Simulation summary

[r²SCAN+rVV10//rev-vdW-DF2] reaction Ru(C6H6)(chd)* → Ru(chd)* + C6H6* on Al/Ru-terminated RuAl(110), chd: 1,3-cyclohexadiene (remark: the same calculation in rev-vdW-DF2 missed its lab check; the path may rise further; only an estimate, as no saddle converged; the slab's lower magnetic state isn't used): transition-state energy relative to the adsorbed reactant = 1.23 eV, ETS relative to the gas-phase reactant = -0.04 eV
[optB88-vdW//rev-vdW-DF2] Ru(acac)2(CO)2* → Ru(acac)(CO)2* + acac* on Ru(10-15)/B (10.6 B per nm²), 1.69 nm² cell, acac: acetylacetonate (remark: the same calculation in rev-vdW-DF2 missed its lab check on clean surfaces' barriers; the surface itself rearranges; the barrier may be too high, as the path starts above the reactants' lowest state; the search may have missed a lower arrangement of the layer; DFT didn't follow the whole path): transition-state energy relative to the adsorbed reactant = 0.71 eV
[rev-vdW-DF2] Rh(hfac)(CO)2(ads) → Rh(hfac)(CO)(ads) + CO(ads) on Rh(211) bearing 5.6 Al atoms per square nanometre, 1.78 nm² cell, hfac: hexafluoroacetylacetonate (remark: this method missed its lab check on clean surfaces' barriers; it may split as it lands): transition-state energy relative to the adsorbed reactant = 0.25 eV
[r²SCAN+rVV10//rev-vdW-DF2] loss of one H atom from adsorbed (CH3)3CNH2 to the Mo(110) surface, leaving CH3C(CH2)(CH3)NH2* and H*, at a NH precoverage of 10.7 per nm², lateral cell area: 1.12 nm² (remark: the same calculation in rev-vdW-DF2 missed its lab check on clean surfaces' barriers): transition-state energy relative to the adsorbed reactant = 1.20 eV, ETS relative to the gas-phase reactant = 0.44 eV, TS energy shift, covered minus clean surface, gas-referenced = 1.27 eV
[rev-vdW-DF2] CH3CH2OH* → CH3CHOH* + H* on Cp-precovered Ir(111) (1.9 Cp/nm²), lateral cell area: 1.61 nm² (remark: this method missed its lab check on clean surfaces' barriers; the layer has a lower arrangement that the search missed): transition-state energy relative to the adsorbed reactant = 0.70 eV, reverse barrier height, Eb,rev, from products at infinite separation on the surface = 0.92 eV